TlSe-type GaInSe2 [I4/mcm, tetragonal], under biaxial strain of +1.2% in the (001) plane
functional: HSE06
atomic volume: 26.8 Å^3/atom

hexagonal close-packed Pd
functional: LAK
D(E) averaged from about 0.2 eV below to about 0.2 eV above EF: 2.430 states/eV per atom
mean carrier speed at the Fermi energy: 2.283 10⁵ m/s